DFT results

ordered Ga₀.₄Al₀.₆P₀.₆As₀.₄ (R3m) (+0.5% equibiaxial strain in (0001)) was studied in r2SCAN, where its calculated minimum direct band gap equals 1.743 eV. YCaC₄ (Cmmm) (+3% uniaxial strain parallel to [001]) was studied in PBEsol, where its near-Fermi-level density of states (DOS, window half-width ≈ 0.2 eV) equals 0.153 states/eV per atom, its elastic strain energy equals 6.054 meV atom⁻¹ and its stress along the uniaxial loading direction (positive for tension) equals 4.297 GPa. ordered K₀.₅Li₁.₅O (Pn3̄m) was studied in HSE06, where its formation energy per atom equals -1.21 eV per atom. Within PBEsol, ordered Mg₀.₂Zn₀.₈Te₀.₈S₀.₂ (I4̄) is found to have a min. optical phonon freq. at Γ (imag. as negative) of 60.85 1/cm, a mean electronic dielectric constant ε_∞ of 7.912 and a long-wavelength refractive index n_∞ averaged over polarisation directions of 2.813. Lu₂SbTe (P4/mmm) was studied in LDA, where its min. optical phonon freq. at Γ (imag. as negative) equals 35.92 1/cm. Within LDA, Pt₂TaSSe₅ (P3m1) (under 1 GPa pressure) is found to have a near-Fermi-level density of states (DOS, window half-width ≈ 0.2 eV) of 0.304 states/eV per atom. V₃TaC₄ (Pm3̄m) was studied in GFN1-xTB (tight binding), where its min. optical phonon freq. at Γ (imag. as negative) equals 156.8 1/cm. AlInScN₃ (P3m1) (under 8 GPa pressure) was studied in PBEsol, where its min. optical phonon freq. at Γ (imag. as negative) equals 142.4 1/cm, its mean κ_lat (T = 300 K) equals 14.17 W/m-K, its κ_L (⊥ c, 300 K) equals 15.28 W/m-K, its κ_L along the c axis at 300 K equals 11.97 W/m-K and its lattice thermal conductivity (κ_xx + κ_yy + κ_zz)/3 at 300 K with one isotope per element equals 14.19 W/m-K. Within PBEsol, MgZnZrTiN4 (P2/m) (remark: doubtful) is found to have a mean electronic dielectric constant ε_∞ of 11.14 and a long-wavelength refractive index n_∞ averaged over polarisation directions of 3.338. Within PBEsol on HSE06 bands+SOC, Al₃BP₄ (R3m) is found to have an isotropically averaged electron mobility μ_e at 300 K of 327.0 cm²/(V s), an electron mobility in the ab plane at 300 K of 322.4 cm²/(V s), an electron mobility μ_e in the c direction at 300 K of 336.3 cm²/(V s), a 300 K hole mobility μ_p, avg. over crystal directions of 118.0 cm²/(V s), a μ_h,ab (300 K) of 160.7 cm²/(V s) and a μ_h,c (300 K) of 32.54 cm²/(V s). PbSrNa₂I₆ (R3) was studied in PBEsol (remark: without LO-TO splitting), where its ω_max(Γ) equals 141 1/cm. Sc2Ru2Al (Immm) (+1.6% biaxial strain in the (001) plane, other dimensions held) was studied in PBEsol (remark: without LO-TO splitting), where its ω_max(Γ) equals 344 1/cm. Within PBEsol, AgZnAsO4 (I-4) is found to have a bulk modulus of 46 GPa. Within r2SCAN, Co₃SrBaO₅ (Amm2) (remark: doubtful: it relaxed to a cell whose proportions differ from the given one's by over 8%) is found to have a total magnetic moment per atom of 0.54 Bohr magnetons per atom. Zn₃Be₂S₄Te (R3m) was studied in r2SCAN, where its reciprocal of the direction-averaged inverse hole effective mass equals 0.369 m0. Within PBEsol, SnSi₂O₆ (C2) is found to have a mean electronic dielectric constant ε_∞ of 2.845 and a long-wavelength refractive index n_∞ averaged over polarisation directions of 1.687. Bi₃Ga₂AlRb₃H₃ (R3) was studied in r²SCAN+D3(BJ) (remark: doubtful: it includes the strain energy of another functional's geometry), where its formation energy per atom equals -0.35 eV per atom. MoMg₃As₄ (Pmn2₁) was studied in PBEsol, where its average volume per atom equals 25.8 Å^3/atom. Cd4ZnS4Se (R3m) (+3.6% biaxial strain in the (0001) plane, other dimensions held) was studied in PBEsol (remark: without LO-TO splitting), where its ω_max(Γ) equals 296 1/cm. Within BEEF-vdW, TiSiC₂ (P4̄m2) (under 4.5 GPa pressure) is found to have a calculated band gap of 0.53 eV. V₂YLaO₈ (I4̄m2) was studied in TM, where its average volume per atom equals 14.3 Å^3/atom. Ag₂BeGeTe₃Se (P1) (+1.5% equibiaxial strain in (001)) was studied in r2SCAN, where its elastic strain energy equals 1.903 meV atom⁻¹ and its average in-plane stress (tensile positive) equals 0.736 GPa. PtBa₂I (P2₁/m) was studied in PBEsol, where its near-Fermi-level density of states (DOS, window half-width ≈ 0.4 eV) equals 0.505 states/eV per atom, its G_VRH equals 12.78 GPa, its Young's modulus E in the Hill approximation equals 33.59 GPa, its highest Γ-point phonon frequency of the simulation cell equals 115.0 1/cm, its Poisson's ratio from the Hill-averaged bulk and shear moduli equals 0.314 and its longitudinal acoustic velocity (polycrystalline average) equals 2.579 km s⁻¹. Within mBEEF, Al₂GaP₂N (Imm2) is found to have an average volume per atom of 16.7 Å^3/atom. Within r2SCAN, ZrScPSe (R3m) is found to have a formation energy per atom of -1.66 eV per atom. Within r2SCAN, PtMg₂Si (P6₃/mmc) is found to have a calculated band gap of 0.00 eV. Within PET-MAD-S 1.6 (machine-learned potential), La₂BaSe₃ (P3̄m1) is found to have a min. optical phonon freq. at Γ (imag. as negative) of 70.88 1/cm. Within vdW-DF2, MoTaSe₃Te (P3m1) is found to have an average volume per atom of 25.8 Å^3/atom. AlMn₂Mo (Fm3̄m) was studied in PET-OMat-S (machine-learned potential), where its min. optical phonon freq. at Γ (imag. as negative) equals 180.8 1/cm. Within HSE06, AlCu₂Ba (R3̄m) (+2.25% axial strain along [0001] at fixed cross-section) is found to have a near-Fermi-level density of states (DOS, window half-width ≈ 0.2 eV) of 0.445 states/eV per atom, a mean carrier speed at the Fermi energy of 6.659 10⁵ m/s, an elastic strain energy of 3.044 meV atom⁻¹ and a stress along the uniaxial loading direction (positive for tension) of 1.867 GPa. HfZr3Pt2 (P4mm) was studied in AM05, where its average volume per atom equals 19.2 Å^3/atom. Zn₂Hg₂BeS₅ (R3m) was studied in AM05 (remark: doubtful: it includes the strain energy of another functional's geometry), where its formation energy per atom equals -0.47 eV per atom.